DFT results

diamond(100)-(2×1), with one H on each dimer atom, after replacing 7.9 H per nm² by Br, removal of one surface atom as CBr4(g), 1.01 nm^2 surface supercell; r2SCAN+rVV10 (remark: not checked against measurements; an upper bound); removal energy at the easiest site found, with any ligands taken from the surface: 9.06 eV